Computed values

## Ta$_2$AlC (No. 194), N hopping between interstitial positions, slowest direction, parallel to [001]
PBEsol + harmonic transition-state theory on rescaled r2SCAN geometries and vibrations results
remark: not checked against measurements; one saddle of the network is mostly a move of host atoms, with an assumed prefactor
log₁₀ D (D in m²/s) at 100 °C: -89.1
log₁₀ D (D in m²/s) at 400 °C: -51.7
log₁₀ D (D in m²/s) at 800 °C: -34.3
activation energy for diffusion from the Arrhenius slope at 400 °C: 6.22 eV
log10 of the diffusion pre-exponential factor D$_0$ (m²/s) at 400 °C: -5.1

## VSi2 (P6222), He migration by the interstitial mechanism, in the slowest direction, within the (001) plane
PBEsol + harmonic transition-state theory on rescaled r2SCAN geometries and vibrations results
remark: not checked against measurements; rough, as the barrier is comparable to kT; most of the impurity would be trapped at vacancies, so a measured diffusivity would be lower; reaching this path from the most stable site may cost more
log₁₀ D (D in m²/s) at 100 °C: -11.3
log₁₀ D (D in m²/s) at 400 °C: -9.4
log₁₀ D (D in m²/s) at 800 °C: -8.5
activation energy for diffusion from the Arrhenius slope at 400 °C: 0.30 eV
log10 of the diffusion pre-exponential factor D$_0$ (m²/s) at 400 °C: -7.1

## ZrB2 (P6/mmm), C migration by the interstitial mechanism, on the way C takes a site of B and pushes that atom out, in the slowest direction, along [001]
PBEsol + harmonic transition-state theory on rescaled r2SCAN geometries and vibrations results
remark: not checked against measurements; most of the impurity would be trapped at vacancies, so a measured diffusivity would be lower
log₁₀ D (D in m²/s) at 100 °C: -35.9
log₁₀ D (D in m²/s) at 400 °C: -22.5
log₁₀ D (D in m²/s) at 800 °C: -16.2
activation energy for diffusion from the Arrhenius slope at 400 °C: 2.24 eV
log10 of the diffusion pre-exponential factor D$_0$ (m²/s) at 400 °C: -5.7

## Ti$_2$CN (No. 141), O hopping between interstitial positions, in its stable configuration O displaces N and occupies its site, along [001], where diffusion is fastest
RPBE + harmonic transition-state theory on rescaled r2SCAN geometries and vibrations results
remark: not checked against measurements; the lowest interstitial has a host atom off its site, which may take a high barrier to reach; in the undisturbed crystal it would dissolve less, bind to vacancies much more strongly and perhaps move faster; most of the impurity would be trapped at vacancies, so a measured diffusivity would be lower; reaching this path from the most stable site may cost more
log₁₀ D (D in m²/s) at 100 °C: -33.8
log₁₀ D (D in m²/s) at 400 °C: -22.0
log₁₀ D (D in m²/s) at 800 °C: -16.5
activation energy for diffusion from the Arrhenius slope at 400 °C: 1.95 eV
log10 of the diffusion pre-exponential factor D$_0$ (m²/s) at 400 °C: -7.4